First-principles data

CsK3In6 intermetallic (space group I4mm); GGA-PBEsol; maximum zone-centre phonon frequency ω_max of the modelled cell 213.3 cm-1